DFT results

| compound | space group | system | theory | remark | result | experiment |
|---|---|---|---|---|---|---|
| MoCl4 | Cmmm | - | HSE06 | - | maximum local spin moment 1.554 μ_B | - |
| RhAgF6 | R-3 | - | HSE06 | doubtful: the run may have ended in a false, metastable or unconverged electronic or spin state | maximum local spin moment 1.507 μ_B | - |
| Ta₂WVSe₈ | P3m1 | fixed Ta₂WVS₈ cell | rev-vdW-DF2 | - | maximum local spin moment 0.687 μ_B | - |
| Sr₂VO₄ | I4/mmm | fixed Sr₂SiO₄ cell | HSE06 | - | maximum local spin moment 1.005 μ_B | - |
| Mg₂CoAs₂O₈ | P1̄ | - | r²SCAN | - | maximum local spin moment 2.677 μ_B | - |
| NaFe₂BiO₆ | R3 | FM | HSE06 | - | maximum local spin moment 3.985 μ_B | - |
| SrCu₃Ge₄O₁₂ | Im3̄ | - | HSEsol | - | maximum local spin moment 0.724 μ_B | - |
| manganese selenide | P3̄m1 | under biaxial strain of -2% in the (0001) plane | LDA (VWN) | - | maximum local spin moment 3.801 μ_B | - |
| Ce₂AsCl₂I | P4mm | uniaxial [001] strain of +3% | PBEsol | - | maximum local spin moment 0.935 μ_B; strain-induced change in total energy 5.704 meV atom⁻¹; applied uniaxial stress (σ > 0 for tension) 2.481 GPa; density of electronic states g(E) within roughly 0.2 eV on either side of the Fermi level 2.785 states/eV per atom; degree of spin polarisation around EF 96.32 % | - |
| VPt₂S₆ | P3̄m1 | - | HSE12s | - | maximum local spin moment 1.300 μ_B | - |
| Ag₂Cr₃TaS₈ | R3̄m | 120° spin structure | sX-LDA | - | maximum local spin moment 3.372 μ_B | - |
| InCdCrBr₆ | P312 | - | PBEsol | - | maximum local spin moment 2.893 μ_B; MCA energy (positive for easy-axis anisotropy) -0.003 meV atom⁻¹; MAE per unit volume (positive for easy-axis anisotropy) -0.016 MJ/m³; element-resolved orbital moment for the most magnetic element 0.018 μ_B | - |
| FePd₄Au | Pmmm | parallel spin configuration | HSE06 | - | maximum local spin moment 3.742 μ_B | - |
| neptunium trihydride | P3̄m1 | - | HSE06 | doubtful: the result may have an error that comes from the set-up or the analysis | maximum local spin moment 2.801 μ_B | - |
| VF3Cl | Pm-3m | - | PBEsol | - | maximum local spin moment 1.676 μ_B | - |
| CoPt₃ | P4/nmm | - | HSE06 | doubtful | maximum local spin moment 2.267 μ_B | CoPt3 (Cu3Au type, Pm-3m): ordered moment 1.64 μB (for Co, atomically ordered) |